Computed values

crystal; space group; case; method; remark; ¹⁷O hyperfine coupling (Axx + Ayy + Azz)/3 [MHz]; ¹⁷O anisotropic HFCC A_aniso (A∥ = A_iso + 2A_aniso) [MHz]
HfO2 (hafnium(IV) oxide); No. 29; H interstitial defect next to a Sr atom occupying a Hf lattice site, charge 0, spin 1/2, about C1 symmetry, nucleus: O with 1 O at 2.06 Å, 2 Hf at 2.08 to 2.09 Å and 1 Sr at 2.32 Å, with the most spin; r²SCAN on HSE06 geometries; "this charge is never the stable one; the electron may be partly the host's own; in a test radical the isotropic part was over 25% off the all-electron value"; -87.0; -91.5